At the binary-encounter-Bethe (BEB) theory on G0W0 levels//ωB97X-D3(BJ) level, gaseous GeMe3(StBu) (name: (tert-butanethiolato)trimethylgermane) (remark: not checked against measurements) shows a rate coefficient for ionization by electron impact (Maxwell–Boltzmann distribution, k_BT_e = 2 eV) of 9.2e-16 m³/s, a rate coefficient for ionization by electron impact (Maxwell–Boltzmann distribution, k_BT_e = 3 eV) of 6.9e-15 m³/s, a rate coefficient for ionization by electron impact (Maxwell–Boltzmann distribution, k_BT_e = 5 eV) of 4.3e-14 m³/s and a rate coefficient for ionization by electron impact (Maxwell–Boltzmann distribution, k_BT_e = 10 eV) of 2.2e-13 m³/s.